Computed values

compound; symmetry; theory; remark; formation energy [eV per atom]; lab value
hexagonal VTaCB; P-6m2; RPA@r²SCAN; -; -0.2; -
rhombohedral silver selenogallate (AgGaSe2); R-3m; r²SCAN+D3(BJ); -; -0.4; AgGaSe2 (I-42d): formation enthalpy -239.4 kJ/mol (298 K, EMF)
monoclinic ordered Mo0.375W0.625; C2; DFT-HSE06; doubtful: it includes the strain energy of another functional's geometry; 0.0; -
Mg2RuInGa2; C2/m; DFT-PBEsol; -; -0.2; -
monoclinic RbBr2; C2/m; LAK; doubtful: it includes the strain energy of another functional's geometry; -1.5; -
tetragonal V3Mo2Rh; P4/mmm; SG4; doubtful: it includes the strain energy of another functional's geometry; -0.2; -
orthorhombic W4Pd; Fmmm; DFT-HSE06; -; 0.1; -
orthorhombic HfV2Se4; Imma; DFT-r2SCAN; doubtful: it includes the strain energy of another functional's geometry; -1.1; -